Calculated properties

MnGa26N27 (space group Fm-3m)
functional: r2SCANh
mass density: 7.43 g/cc
decomposition energy (negative if stable): 472 meV atom⁻¹

ZrSeS (space group P3m1)
functional: G0W0 from r2SCAN
calculated G₀W₀ quasiparticle band gap: 1.62 eV
measured: ZrSeS (P-3m1): band gap 1.46 eV (single crystal, n-type, approximate)

AgAlTeS (space group Cc)
functional: HSE06
cell volume per atom: 25.7 Å³/atom

NaBiO2 (space group C2/c)
functional: r2SCAN+rVV10
mass density: 7.25 g/cc
decomposition energy (negative if stable): -34 meV atom⁻¹
cohesive energy per atom: 3.87 eV per atom